Calculated properties

With HSE06, we obtain for Au substituting for W in WAlO4 (C2/m) (1 in 6) (remark: doubtful: it includes the strain energy of another functional's geometry) a ΔE_sub of 7.91 eV.
With PBEsol, we obtain for substitutional titanium on the molybdenum site (TiMo) in Ga2Mo2C (P6_3/mmc, #194) (sublattice concentration 1/16) (remark: doubtful) a ΔE_sub of -1.42 eV.
Calculations on substitutional arsenic on the oxygen site (AsO) (4-fold site) in dicalcium stannate (Pbam, #55) (sublattice concentration 1/16) with r²SCAN+rVV10 yield a ΔE_sub of 6.69 eV.
With r²SCAN+SOC, we obtain for W substituting for Nb in Sr3Nb4O12 (Im-3) (1 in 8) a ΔE_sub of 2.41 eV.
Calculations on substitutional copper on the aluminum site (CuAl) in fluorite-type platinum dialuminide (sublattice concentration 1/16) with PBEsol (remark: doubtful) yield a ΔE_sub of 1.46 eV.
Calculations on substitutional scandium on the tungsten site (ScW) in wolframite nickel(II) tungstate (sublattice concentration 1/4) with PBEsol (remark: not the ground state) yield a ΔE_sub of -0.38 eV.
Calculations on Sc substituting for Ir (13-fold site) in Ir3Si (I4/mcm) (1 in 24) with MACE-MPA-0 (machine-learned potential) yield a ΔE_sub of -1.32 eV.
Calculations on substitutional tin on the gallium site (SnGa) in GaFeHf4 (P4/mcc, #124) (sublattice concentration 1/4) with LDA (remark: doubtful: it includes the strain energy of another functional's geometry) yield a ΔE_sub of 0.27 eV.
With PBEsol, we obtain for substitutional copper on the chromium site (CuCr) in Cr2La2C3 (C2/m, #12) (sublattice concentration 1/8) a ΔE_sub of 1.38 eV.
With r²SCAN+rVV10, we obtain for substitutional aluminum on the gallium site (AlGa) in GaMoTa2 (P4/mmm, #123) (sublattice concentration 1/8) a ΔE_sub of 0.10 eV.
Calculations on substitutional chlorine on the sulfur site (ClS) (site 1 of 3) in MoTa4S3Se7 (Cm, #8) (sublattice concentration 1/9) with rVV10 yield a ΔE_sub of -0.50 eV.
With PET-OMat-S (machine-learned potential), we obtain for substitutional tellurium on the selenium site (TeSe) (site 1 of 2) in BiAuOSe (P2_1, #4) (sublattice concentration 1/8) a ΔE_sub of 0.31 eV.
With HSE06, we obtain for Al substituting for Ge in SrLaAuGe (F-43m) (1 in 8) (remark: doubtful: it includes the strain energy of another functional's geometry) a ΔE_sub of 0.99 eV.
Calculations on substitutional chlorine on the bromine site (ClBr) (site 1 of 3) in CuRb2Br3 (Pnma, #62) (sublattice concentration 1/24) with HSE06 (remark: doubtful: it includes the strain energy of another functional's geometry) yield a ΔE_sub of -0.24 eV.
Calculations on Bi substituting for Se in SrLaAsSe (R3m) (1 in 7) with optB88-vdW (remark: doubtful: it includes the strain energy of another functional's geometry) yield a ΔE_sub of 3.25 eV.
Calculations on substitutional chlorine on the tellurium site (ClTe) (site 2 of 2) in ordered CdS0.25Te0.75 (Pmm2, #25) (sublattice concentration 1/12) with r2SCAN yield a ΔE_sub of 0.29 eV.
With r²SCAN+D3(BJ), we obtain for substitutional barium on the cesium site (BaCs) in TaCs2Br2I4 (C2/m, #12) (sublattice concentration 1/8) a ΔE_sub of -0.80 eV.
With r²SCAN+rVV10, we obtain for P substituting for Ge in Sc2GeTe (P63/mmc) (1 in 8) (remark: doubtful: it includes the strain energy of another functional's geometry) a ΔE_sub of -1.70 eV.
With PBEsol, we obtain for substitutional germanium on the zinc site (GeZn) in zinc telluride (P6_422, #181) (sublattice concentration 1/12) a ΔE_sub of 1.05 eV.
Calculations on substitutional tin on the indium site (SnIn) (next to 2 As and 2 Te) in In3AgAs2Te2 (P-4m2, #115) (sublattice concentration 1/12) with PET-OMat-S (machine-learned potential) yield a ΔE_sub of 0.57 eV.
Calculations on substitutional sulfur on the oxygen site (S_O) (site 2 of 5) in VY2O5 (C2/c, #15) (sublattice concentration 1/20) with r2SCAN yield a ΔE_sub of 2.93 eV.
With PET-OMat-S (machine-learned potential), we obtain for substitutional ruthenium on the iridium site (RuIr) in CoIrSr2Si2 (P-4m2, #115) (sublattice concentration 1/4) a ΔE_sub of 0.40 eV.
Calculations on In substituting for Zn (14-fold site) in Ir4Zn3Si (I4/mmm) (1 in 12) with PBEsol (remark: doubtful) yield a ΔE_sub of 0.51 eV.
Calculations on substitutional zinc on the tin site (ZnSn) in SnIrRuTi (I-4m2, #119) (sublattice concentration 1/8) with r2SCAN yield a ΔE_sub of -0.20 eV.